* Ti2N2S [Cmc21]: DFT-PBEsol total (electronic + ionic) dielectric constant 15.1
* Al1 As1 Ga3 N1 P2 [Pm]: DFT-r2SCAN bulk elastic modulus 96 GPa
* ordered MoSe1.5Te0.5 [P2/m]: DFT (LDA) electron band mass 0.55 m_e
* ordered Ba0.5Sr0.5AgSb [P-3m1], neutral vacancy on the Ag sublattice (V_{Ag}), pure-element reservoirs, 24-atom supercell: PBEsol+D3 (remark: doubtful: it includes the strain energy of another functional's geometry) formation enthalpy 0.74 eV
* Rh1 Ta1 [P4/nmm], (001)-oriented surface, 17.9 Å thick: DFT-HSE06 calculated bandgap energy 0.00 eV; vs experiment: bulk Rh1 Ta1 (phase not stated): band gap = 0 eV (a metal, no gap)
* LaPtAuSi2 [P4/nmm], (100) surface, 6.5 Å film: DFT-r2SCAN E_surf 1.37 J m-2
* Sr2Sc2Bi2S [I4/mmm], (100) surface, 12.2 Å film: DFT-HSE06 electron work function 2.89 eV
* MgPt2In [P4/mmm]: SG4 density of states N(E) averaged over approximately E_F ± 0.4 eV 0.279 states/eV per atom